Calculated properties

At the PBE level, tetragonal ordered In$_{0.6}$Ga$_{0.4}$P in No. 119 (uniaxial [100] strain of -2.4%) shows a directional harmonic mean hole mass ⟨1/m$_h$*⟩⁻¹ of 0.143 m_0, a strain energy E$_s$ of 4.500 meV atom⁻¹ and a uniaxial stress σ (positive in tension) of -2.474 GPa.

According to PBE, CdIn2Se2Te2 in C2 (-3% uniaxial strain along [100]) has a directional harmonic mean hole mass ⟨1/m$_h$*⟩⁻¹ of 0.162 m_0, a strain energy E$_s$ of 4.776 meV atom⁻¹ and a uniaxial stress σ (positive in tension) of -1.479 GPa.

At the PBEsol level, rhombohedral AlGaO$_3$ in No. 148 ((0001) in-plane biaxial strain of -1.5%) shows a directional harmonic mean hole mass ⟨1/m$_h$*⟩⁻¹ of 1.583 m_0, a strain energy E$_s$ of 7.043 meV atom⁻¹ and a mean in-plane normal stress in the tension-positive convention of -8.023 GPa.

According to PBEsol, orthorhombic Li$_2$Sr$_2$CTe in No. 31 (uniaxial [100] strain of -1.6%) has a directional harmonic mean hole mass ⟨1/m$_h$*⟩⁻¹ of 0.797 m_0, a strain energy E$_s$ of 1.324 meV atom⁻¹ and a uniaxial stress σ (positive in tension) of -1.139 GPa.

According to PBEsol+U, emplectite CuBiS$_2$ ((001) in-plane biaxial strain of +1.2%) has a directional harmonic mean hole mass ⟨1/m$_h$*⟩⁻¹ of 1.399 m_0.

At the PBEsol level, tetragonal HfZrSi$_2$O$_8$ in No. 119 shows a directional harmonic mean hole mass ⟨1/m$_h$*⟩⁻¹ of 2.362 m_0.

At the PBE level, HfZr3O8 in P-42m (-3% biaxial strain in the (110) plane) (remark: doubtful) shows a directional harmonic mean hole mass ⟨1/m$_h$*⟩⁻¹ of 1.506 m_0.

At the r2SCAN level, tetragonal ScBiO$_4$ in No. 82 (remark: doubtful) shows a directional harmonic mean hole mass ⟨1/m$_h$*⟩⁻¹ of 8.273 m_0.